Crystal, Symmetry, System, Method, Remark, Result
rhombohedral Al1 As2 Ir2 K1 Pt2 Zr2, No. 166, -, r2SCAN meta-GGA, -, net magnetic moment 0.0 μB per atom
monoclinic In4 S20 Sn3 Ta3, No. 6, -, r2SCAN meta-GGA, -, density 4.59 g/cm³; energy above competing phases 96 meV/atom; cohesive energy 4.09 eV/atom; states at Fermi level 0.37 per eV per atom
tetragonal Ge1 Mg2 Te4, No. 82, -, "the study of doping limits (r2SCAN+rVV10, against HSE06's band edges)", -, p-type doping limit above the valence-band top 0.40 eV; n-type doping limit below the conduction-band bottom 0.00 eV; lower doping limit 0.00 eV
monoclinic Cu2 Fe1 S3 (001) surface, No. 9, -, r2SCAN meta-GGA, -, surface energy 0.6 J/m²
tetragonal Ag2 Be1 Si1 Te4, No. 82, -, r2SCAN meta-GGA, -, electronic permittivity by r2SCAN 9.01
tetragonal As4 Be1 Ga2 Sn1, No. 82, -, r2SCAN meta-GGA, -, volume 23 Å³ per atom
monoclinic Li2 O5 Te2, No. 14, -, HSE06 hybrid DFT, -, calculated least direct gap 4.60 eV
orthorhombic As1 Cd1 Lu1 Se1, No. 62, -, r2SCAN+rVV10, -, net magnetic moment 0.0 μB per atom
tetragonal O3 Sr2 (001) surface, No. 141, -, r2SCAN meta-GGA, -, surface energy 0.4 J/m²
KAgMgSnO4, P21/c, (11-1) surface, r2SCAN meta-GGA, -, surface energy 0.8 J/m²
CuAg3Au2, C2/m, -, r2SCAN meta-GGA, -, volume 16 Å³ per atom
monoclinic In1 Se5 Y3, No. 10, "neutral selenium vacancy, Se-rich", r2SCAN+rVV10, -, formation energy 2.7 eV
Ge3F8, P21/c, -, r2SCAN+rVV10, -, calculated band gap 5.0 eV
claudetite (As2O3), No. 14, -, r2SCAN+rVV10, -, net magnetic moment 0.0 μB per atom
monoclinic Al1 N1 Si3, No. 9, -, r2SCAN meta-GGA, -, formation energy -0.1 eV per atom
BiNb2O6, R3, -, r2SCAN meta-GGA, -, density 6.50 g/cm³; cohesive energy 5.93 eV/atom; states at Fermi level 0.332 per eV per atom
Ni12Zn3GaN3, R-3m, -, linear response in LDA, -, largest Stoner factor 0.71
tetragonal S1 Se1 Zn2, No. 115, -, HSE06 hybrid DFT, -, calculated band gap 2.8 eV
orthorhombic O5 Sc2 Sn1, No. 58, -, r2SCAN meta-GGA, -, formation energy -2.9 eV per atom
K2Sr14Ge3Te9, R3, "neutral Te vacancy, Te-rich", r2SCAN+rVV10, -, formation energy 4.5 eV
monoclinic As3 O6 Sb1, No. 4, -, r2SCAN+rVV10, -, bulk modulus 23 GPa
rhombohedral Ho3 Lu1 O14 Pb4, No. 166, -, r2SCAN meta-GGA, 4f levels left out, calculated band gap 1.4 eV
cubic Ca1 Hf8 N27 Nb6 Zr12, No. 225, -, DFT (PBEsol), -, formation energy -1.7 eV per atom
tetragonal Sr1 Te4 Y2 (110) surface, No. 122, -, r2SCAN+rVV10, -, surface energy 0.6 J/m²